## Pd4S (space group P-421c), (100) surface, 7.6 Å film
r2SCAN meta-GGA results
density of states within about 0.2 eV of the Fermi level: 0.552 states/eV per atom

## TiSiGe (110) (space group F222), d_slab = 4.3 Å
DFT (PBE) results
density of states within about 0.2 eV of the Fermi level: 0.532 states/eV per atom

## NbWMoS6 (space group Cm), sheet, 1 layer
vdW-DF-C09 results
density of states within about 0.2 eV of the Fermi level: 0.364 states/eV per atom

## CoNiSi4 (101) (space group P4/mmm), d_slab = 6.2 Å
revPBE results
remark: doubtful
density of states within about 0.2 eV of the Fermi level: 0.230 states/eV per atom

## LaNiZnSi (space group Cmmm)
DFT (PBEsol) results
density of states within about 0.2 eV of the Fermi level: 0.777 states/eV per atom

## ordered W0.5Mo0.5Si2 (100) (space group C2/m), d_slab = 7.8 Å
optB88-vdW results
density of states within about 0.2 eV of the Fermi level: 0.471 states/eV per atom

## WC-type NbN (space group P-6m2), (11-20) surface, 8.9 Å film
DFT (PBE) results
density of states within about 0.2 eV of the Fermi level: 0.558 states/eV per atom

## Ta2V (space group Fmmm)
DFT (PBEsol) results
density of states within about 0.2 eV of the Fermi level: 1.456 states/eV per atom
mean Fermi velocity: 4.009 10⁵ m/s

## Ca2Au2Pb (100) (space group P4/mbm), d_slab = 7.9 Å
PBEsol+D3(BJ) results
remark: doubtful
density of states within about 0.2 eV of the Fermi level: 0.587 states/eV per atom

## delafossite PdCoO2 (space group R-3m), (11-20) surface, 7.0 Å film
DFT (PBE) results
density of states within about 0.2 eV of the Fermi level: 0.552 states/eV per atom

## PtPdSi2 (space group Pmn21)
revPBE results
density of states within about 0.2 eV of the Fermi level: 0.254 states/eV per atom

## trigonal BaSi2 (space group P-3m1)
r2SCAN meta-GGA results
density of states within about 0.2 eV of the Fermi level: 0.276 states/eV per atom